r²SCAN gives a substitutional Fe impurity at the Si site in 4H-silicon carbide in P6₃mc, no. 186 (site 2b, first coordination shell 4 × C, average site–C distance 1.89 Å) a distance from the Fe atom to its nearest neighbour, C (charge +2) of 1.88 Å, a displacement of the Fe atom from the lattice site (charge +2) of 0.01 Å, a distance from the Fe atom to its nearest neighbour, C (charge -1) of 2.00 Å, a displacement of the Fe atom from the lattice site (charge -1) of 0.00 Å, a distance from the Fe atom to its nearest neighbour, C (charge -2) of 2.02 Å and a displacement of the Fe atom from the lattice site (charge -2) of 0.02 Å. HSE predicts that a substitutional Fe atom in carbon (C) in Fd-3m, no. 227 has a distance from the Fe atom to its nearest neighbour, C (charge +1) of 1.73 Å, a displacement of the Fe atom from the lattice site (charge +1) of 0.04 Å, a distance from the Fe atom to its nearest neighbour, C (charge 0) of 1.72 Å, a displacement of the Fe atom from the lattice site (charge 0) of 0.01 Å, a distance from the Fe atom to its nearest neighbour, C (charge -1) of 1.74 Å and a displacement of the Fe atom from the lattice site (charge -1) of 0.10 Å.